Simulation summary

Compound & Symmetry & Case & Functional & Remark & Substitution energy [eV] \\
\hline
SrMgGe & Pnma, #62 & Bi replacing Ge, site fraction 1/8 & LAK & doubtful: it includes the strain energy of another functional's geometry & 0.22 \\
Sr4PdZn3 & Pmm2 & Au substituting for Zn (site 3 of 3), 1 in 12 & vdW-DF3-opt1 & doubtful: it includes the strain energy of another functional's geometry & -1.22 \\
Ni3ZnC & Pm-3m & Ge substituting for C, 1 in 8 & vdW-DF3-opt2 & doubtful: it includes the strain energy of another functional's geometry & 1.16 \\
InAl$_{2}$As$_{2}$Sb & Pm, #6 & Sn replacing In (next to 3 As and 1 Sb), site fraction 1/4 & TPSS & doubtful: it includes the strain energy of another functional's geometry & 0.79 \\